SnGaSr2P in P21/m by r²SCAN+rVV10 => number of electrons in occupied 4s states per Ga atom 1.2, Ga 4s-band center vs. E_F (occupied states) -7.14 eV, number of electrons in occupied 4p states per Ga atom 2.3, number of electrons in occupied 5s states per Sn atom 1.5, Sn 5s-band center vs. E_F (occupied states) -7.07 eV, number of electrons in occupied 5p states per Sn atom 3.5
RuCoCrSi in F-43m by r2SCAN => number of electrons in occupied 3p states per Si atom 2.9, Si 3p-band center vs. E_F (occupied states) -4.77 eV
NbVMo6 in Amm2 by r2SCAN => number of electrons in occupied 4d states per Nb atom 4.2, Nb 4d-band center vs. E_F (occupied states) -2.56 eV, number of electrons in occupied 3d states per V atom 3.8, V 3d-band center vs. E_F (occupied states) -1.79 eV, number of electrons in occupied 4d states per Mo atom 5.2, Mo 4d-band center vs. E_F (occupied states) -2.62 eV
MnNbF6 in Fm-3m by r²SCAN+U => number of electrons in occupied 3d states per Mn atom 5.1, normalized first moment of the occupied Mn 3d projected density of states about the VBM -4.03 eV, number of electrons in occupied 4d states per Nb atom 2.5, normalized first moment of the occupied Nb 4d projected density of states about the VBM -5.75 eV, number of electrons in occupied 2p states per F atom 5.6, normalized first moment of the occupied F 2p projected density of states about the VBM -6.88 eV
Bi4PdRhSr2 in Amm2 by r²SCAN+rVV10 => number of electrons in occupied 6p states per Bi atom 3.6, Bi 6p-band center vs. E_F (occupied states) -2.96 eV
C13H11BrN2O3S in P21 by r²SCAN+rVV10 => number of electrons in occupied 2p states per C atom 2.7, normalized first moment of the occupied C 2p projected density of states about the VBM -5.17 eV, number of electrons in occupied 1s states per H atom 0.6, normalized first moment of the occupied H 1s projected density of states about the VBM -6.56 eV, number of electrons in occupied 2p states per O atom 4.8, normalized first moment of the occupied O 2p projected density of states about the VBM -4.10 eV
RbIn2NpI6 in R3 by r²SCAN+U => number of electrons in occupied 4p states per Rb atom 6.0, normalized first moment of the occupied Rb 4p projected density of states about the VBM -11.01 eV, number of electrons in occupied 5s states per In atom 2.0, normalized first moment of the occupied In 5s projected density of states about the VBM -2.92 eV, number of electrons in occupied 5p states per In atom 0.9, number of electrons in occupied 6d states per Np atom 1.8
SnNi4Sr2As3 in P-4m2 by r2SCAN => number of electrons in occupied 3d states per Ni atom 9.0, Ni 3d-band center vs. E_F (occupied states) -1.80 eV, number of electrons in occupied 5s states per Sn atom 1.5, Sn 5s-band center vs. E_F (occupied states) -7.69 eV, number of electrons in occupied 5p states per Sn atom 2.9, Sn 5p-band center vs. E_F (occupied states) -3.34 eV
CrXeF6 in P21/c by r²SCAN+U+rVV10 => number of electrons in occupied 3d states per Cr atom 3.7, normalized first moment of the occupied Cr 3d projected density of states about the VBM -3.33 eV, number of electrons in occupied 5p states per Xe atom 4.6, normalized first moment of the occupied Xe 5p projected density of states about the VBM -2.59 eV, number of electrons in occupied 2p states per F atom 5.5, normalized first moment of the occupied F 2p projected density of states about the VBM -3.27 eV
C8H17NSSi in P-1 by r²SCAN+rVV10 => number of electrons in occupied 2p states per N atom 2.9, normalized first moment of the occupied N 2p projected density of states about the VBM -5.42 eV, number of electrons in occupied 1s states per H atom 0.6, normalized first moment of the occupied H 1s projected density of states about the VBM -5.16 eV, number of electrons in occupied 3p states per Si atom 1.6, normalized first moment of the occupied Si 3p projected density of states about the VBM -3.19 eV
Cr2Ca3H12 in P-3m1 by r2SCAN => number of electrons in occupied 3d states per Cr atom 4.9, normalized first moment of the occupied Cr 3d projected density of states about the VBM -1.03 eV, number of electrons in occupied 1s states per H atom 1.4, normalized first moment of the occupied H 1s projected density of states about the VBM -2.20 eV
Ga2Au4TiSc in P4/mmm by r2SCAN => number of electrons in occupied 4s states per Ga atom 1.3, Ga 4s-band center vs. E_F (occupied states) -7.10 eV, number of electrons in occupied 4p states per Ga atom 2.7, Ga 4p-band center vs. E_F (occupied states) -3.87 eV